compound  theory  remark  energy of the proposed path's top above the adsorbed reactant [eV]
CH3CH(CH3)C(CH3)CH3* dissociation to CH3C(CH3)C(CH3)CH3* + H* at the (0001) surface of ruthenium  rev-vdW-DF2  this method missed its lab check; no saddle, as the path falls straight to the products  0.23